Within DFT-r2SCAN, Ca2AuN [Cmcm] is found to have an arithmetic mean of the phonon frequencies of 205 cm^-1, a first-moment Debye temperature of 393 K, a width of the largest phonon bandgap of 0 cm^-1, a vibrational zero-point energy of 38.1 meV/atom and a specific isochoric heat capacity cv at T = 298 K of 0.309 kJ/(kg K).
Within DFT-r2SCAN, Cs3Pb2(CO3)3I [C2/m] is found to have a first moment of the normalized cesium partial phonon density of states of 57 cm^-1, a first moment of the normalized lead partial phonon density of states of 78 cm^-1, a first moment of the normalized carbon partial phonon density of states of 985 cm^-1, a first moment of the normalized oxygen partial phonon density of states of 471 cm^-1 and a first moment of the normalized iodine partial phonon density of states of 48 cm^-1.
Sr3SbBO3 [P63/mmc] was studied in DFT-r2SCAN, where its first moment of the normalized strontium partial phonon density of states equals 125 cm^-1, its first moment of the normalized antimony partial phonon density of states equals 97 cm^-1, its first moment of the normalized boron partial phonon density of states equals 883 cm^-1 and its first moment of the normalized oxygen partial phonon density of states equals 446 cm^-1.
Within DFT-r2SCAN, Ba6Ru3O14 [P3] is found to have an arithmetic mean of the phonon frequencies of 267 cm^-1, a first-moment Debye temperature of 513 K, a width of the largest phonon bandgap of 83 cm^-1, a vibrational zero-point energy of 49.7 meV/atom and a specific isochoric heat capacity cv at T = 298 K of 0.357 kJ/(kg K).